[GFN1-xTB (tight binding)] GaAlAsP (I212121): excess enthalpy over a mechanical mixture of P-4m2 GaAlP2 and P-4m2 GaAlAs2 = -26.94 meV per atom